First-principles data

At the r2SCAN level, neutral v(Ag) in Cs2AgSbTe4 (Fddd, No. 70) shows a change of the net moment by a vacancy of 0.00 μB. According to HSE06, Sr16Ge3As2Te7 (P1, No. 1) has a calculated band gap of 1.58 eV. According to r2SCAN, CeHf6O9N3 (P1, No. 1) has a density of 9.69 g/cm³, an energy above competing phases of 75 meV/atom and a cohesive energy of 7.54 eV/atom. At the HSE06 level, PbZrO4 (I41/a, No. 88) shows a calculated band gap of 2.97 eV. According to r2SCAN, Sc2Hf4Ta2C7 (R-3m, No. 166) has a density of 10.69 g/cm³, an energy above competing phases of 2 meV/atom, a cohesive energy of 7.78 eV/atom and a states at Fermi level of 0.20 per eV per atom. According to the study of doping limits (r2SCAN+rVV10, against HSE06's band edges), LiMg2GaTe4 (I-4, No. 82) has a p-type doping limit above the valence-band top of 0.85 eV, a n-type doping limit below the conduction-band bottom of 0.79 eV and a lower doping limit of 0.79 eV. At the r2SCAN level, ScZrRhAg (P4/nmm) shows a magnetic moment of 0.00 μB/atom. According to r2SCAN, Zr3PbC2Bi (P2/m, No. 10) has a magnetic moment of 0.00 μB/atom. According to r2SCAN, Ta9W6TlIn2 (Cmcm, No. 63) has a magnetic moment of 0.00 μB/atom. At the r2SCAN level, Be2SiC2 (Ibca, No. 73) shows a volume of 8.3 Å³/atom. According to r2SCAN+rVV10, KNi4Sc16Ge4Te16 (P2/m, No. 10) has a formation energy of -1.25 eV/atom. At the HSE06 level, AgMgBeAlTe4 (I-4, No. 82) shows a calculated least direct gap of 2.71 eV. According to r2SCAN, Sr13Nd3Al8Ta8O48 (P1, No. 1) has a formation energy of -3.32 eV/atom. According to r2SCAN, the (100) surface of Mn3N4 (Pnma) has a work function of 3.99 eV. At the r2SCAN level, Rb6K2Na3InAl4F24 (R-3m, No. 166) shows a formation energy of -3.36 eV/atom. At the r2SCAN level, Ag3As2O7 (P21/c, No. 14) shows a calculated band gap of 0.00 eV. At the r2SCAN+rVV10 level, LiTa4C14S8 (P3, No. 143) shows a magnetic moment of 0.00 μB/atom. At the r2SCAN level, RhPdAl2 (Pmma, No. 51) shows a magnetic moment of 0.00 μB/atom. At the r2SCAN+rVV10 level, MgScSi2Te6 (R3) shows a volume of 29.5 Å³/atom. According to PBE0, tetragonal zirconia has a formation energy of -3.58 eV/atom. Experimentally, ZrO2 (monoclinic, P21/c) has a formation enthalpy of -3.8 eV/atom (298 K). According to r2SCAN, Si15O8N14(100) surface (Cmc21, No. 36) has a surface energy of 1.17 J/m2. According to r2SCAN+rVV10, wurtz-stannite Ag2CdSiS4 has a density of 4.60 g/cm³, an energy above competing phases of -8 meV/atom and a cohesive energy of 3.65 eV/atom. According to r2SCAN, CaIrO4 (P21, No. 4) has a volume of 12.2 Å³/atom. At the r2SCAN+rVV10 level, Ag4Mg14InSbTe20 (I-4, No. 82) shows a formation energy of -0.72 eV/atom. At the r2SCAN level, V4Au2C3(0001) surface (P-3m1, No. 164) shows a surface energy of 0.96 J/m2. According to r2SCAN, Al2Si2O7 (Aea2) has a volume of 12.9 Å³/atom. At the HSE06 level, MgAl6SiAs8 (P-42m, No. 111) shows a calculated band gap with spin-orbit coupling of 1.94 eV. According to r2SCAN, AlTa2N3 (P63/mmc, No. 194) has a formation energy of -1.37 eV/atom. According to r2SCAN, Sr21B6N20 (P1, No. 1) has a density of 4.22 g/cm³, an energy above competing phases of 34 meV/atom and a cohesive energy of 4.66 eV/atom. According to r2SCAN, hexagonal Y2O2S (P-3m1) has a formation energy of -3.52 eV/atom. At the r2SCAN level, CuCd3InS5 (C2, No. 5) shows a density of 4.74 g/cm³, an energy above competing phases of 35 meV/atom and a cohesive energy of 3.13 eV/atom. At the r2SCAN level, Ag4ZnGa3O8 (R-3m, No. 166) shows a formation energy of -1.27 eV/atom.